First-principles data

Calculations on the point defect Be_{Nb} in niobium trialuminide (I4/mmm) with DFT-r2SCAN yield a QTAIM atomic charge q(Be) of 0.39 e, a Be site moment, m(Be) of 0 Bohr magnetons, a defect relaxation volume of -2.0 Å³ and a shortest Be-Al interatomic distance of 2.64 Å. Calculations on the point defect Beᵢ in dinickel silicide (Pnma) with DFT-r2SCAN yield a QTAIM atomic charge q(Be) of 1.57 e, a Be site moment, m(Be) of 0 Bohr magnetons, a defect relaxation volume of 11.7 Å³, a shortest Be-Ni interatomic distance of 1.94 Å and a shortest Be-Si interatomic distance of 2.30 Å. Calculations on the Be_{Ga}-Si_{Ga} associate in alpha-gallium nitride (charge 0, atom: Be with 4 N at 1.77 to 2.02 Å, part of the defect) with DFT-r2SCAN yield a ground-state Bader charge of Be of 1.71 e. With DFT-r2SCAN, we obtain for an added Be atom in TiB2 (P6/mmm) (having taken the site of one B, which it pushed off) a QTAIM atomic charge q(Be) of 1.42 e, a Be site moment, m(Be) of 0 Bohr magnetons, a defect relaxation volume of 11.9 Å³ and a shortest Be-B interatomic distance of 1.79 Å. Calculations on the Be_{Ga}-Si_{Ga} associate in zinc-blende gallium arsenide (charge 0, atom: Be with 4 As at 2.28 to 2.34 Å, part of the defect) with DFT-r2SCAN yield a ground-state Bader charge of Be of 1.54 e. With DFT-r2SCAN, we obtain for interstitial Be in Ta5N6 (P63/mcm) a QTAIM atomic charge q(Be) of 1.74 e, a Be site moment, m(Be) of 0 Bohr magnetons, a defect relaxation volume of 2.2 Å³ and a shortest Be-N interatomic distance of 1.71 Å.